## Nb₂Na₃Se₆ (P-31m, trigonal)
constrained RPA (on r²SCAN's bands without spin) results
Hund's coupling J in the frontier d bands by constrained RPA: 0.23 eV
ratio U/W of the frontier d bands by constrained RPA: 1.25
repulsion U in the frontier d bands by constrained RPA: 1.6 eV

## NbNa₂Se₃ (P-1, triclinic)
constrained RPA (on r²SCAN's bands without spin) results
Hund's coupling J in the frontier d bands by constrained RPA: 0.23 eV
ratio U/W of the frontier d bands by constrained RPA: 0.87
repulsion U in the frontier d bands by constrained RPA: 1.8 eV

## VO₂ (Pbcn, orthorhombic)
constrained RPA (on r²SCAN's bands without spin) results
Hund's coupling J in the frontier d bands by constrained RPA: 0.41 eV
ratio of the cost of moving an electron between two ions to its orbitals' spread by hopping: 1.04
ratio U/W of the frontier d bands by constrained RPA: 1.37
repulsion U in the frontier d bands by constrained RPA: 3.1 eV

## NbRuLi₂O₆ (R3, rhombohedral)
constrained RPA (on r²SCAN's bands without spin) results
Hund's coupling J in the frontier d bands by constrained RPA: 0.21 eV
ratio of the cost of moving an electron between two ions to its orbitals' spread by hopping: 2.28
ratio U/W of the frontier d bands by constrained RPA: 1.98
repulsion U in the frontier d bands by constrained RPA: 2.1 eV

## Ru₁₂Er₂Sr₃O₃₆ (R-3m, rhombohedral)
constrained RPA (on r²SCAN's bands without spin) results
Hund's coupling J in the frontier d bands by constrained RPA: 0.26 eV
ratio of the cost of moving an electron between two ions to its orbitals' spread by hopping: 1.31
ratio U/W of the frontier d bands by constrained RPA: 1.20
repulsion U in the frontier d bands by constrained RPA: 2.9 eV